Computed values

At the r²SCAN level, tetragonal B2 C1 Er1 Rh2 (space group I4/mmm) shows a volumetric mass density of 9.30 g/cm³, an energy above the convex hull of competing phases of 15 meV/atom and a density of states at the Fermi energy of 0.33 per eV per atom.

At the r²SCAN level, cubic boron arsenide shows a volumetric mass density of 5.20 g/cm³, an energy above the convex hull of competing phases of 19 meV/atom and an E<sub>coh</sub> of 4.63 eV per atom. Experiment gives BAs (F-43m) a density of 5.22 g/cm³ (zincblende, 300 K).

According to r²SCAN, tetragonal Ga4 Mn5 Zn1 (space group P4/mmm) has a volumetric mass density of 7.30 g/cm³, an energy above the convex hull of competing phases of 11 meV/atom, an E<sub>coh</sub> of 3.10 eV per atom and a density of states at the Fermi energy of 0.47 per eV per atom.

At the GGA-PBEsol level, Sc4SbTe3 (space group Cmmm) shows a volumetric mass density of 5.80 g/cm³, an energy above the convex hull of competing phases of 49 meV/atom and a density of states at the Fermi energy of 0.60 per eV per atom.

At the r²SCAN level, cubic Ag1 In1 Mg2 (space group Fm-3m) shows a volumetric mass density of 5.61 g/cm³, an energy above the convex hull of competing phases of 38 meV/atom, an E<sub>coh</sub> of 2.31 eV per atom and a density of states at the Fermi energy of 0.30 per eV per atom.

According to r²SCAN, B2 CaCd has a volumetric mass density of 4.55 g/cm³, an energy above the convex hull of competing phases of -41 meV/atom, an E<sub>coh</sub> of 1.95 eV per atom and a density of states at the Fermi energy of 0.59 per eV per atom.

According to r2SCAN+rVV10, PrY3S6 (space group P21/m) has a volumetric mass density of 4.21 g/cm³ and an energy above the convex hull of competing phases of -9 meV/atom.

According to r2SCAN+rVV10, tetragonal Ba2 Ca2 O1 P2 (space group I4/mmm) has a volumetric mass density of 4.04 g/cm³, an energy above the convex hull of competing phases of -67 meV/atom and an E<sub>coh</sub> of 4.63 eV per atom.

According to GGA-PBEsol, tetragonal Bi4 Ca2 Pd3 (space group I4/mmm) has a volumetric mass density of 9.23 g/cm³, an energy above the convex hull of competing phases of 41 meV/atom and a density of states at the Fermi energy of 0.46 per eV per atom.

According to r²SCAN, hexagonal Ge6 Mn6 Nd1 (space group P6/mmm) has a volumetric mass density of 7.78 g/cm³, an energy above the convex hull of competing phases of 90 meV/atom and a density of states at the Fermi energy of 0.35 per eV per atom.

According to r2SCAN+rVV10, Co3AuSb12 (space group R-3) has a volumetric mass density of 7.81 g/cm³, an energy above the convex hull of competing phases of 49 meV/atom, an E<sub>coh</sub> of 3.31 eV per atom and a density of states at the Fermi energy of 0.43 per eV per atom.

At the r²SCAN level, triclinic Ce1 Hf3 O8 (space group P1) shows a volumetric mass density of 9.43 g/cm³, an energy above the convex hull of competing phases of 56 meV/atom and an E<sub>coh</sub> of 7.54 eV per atom.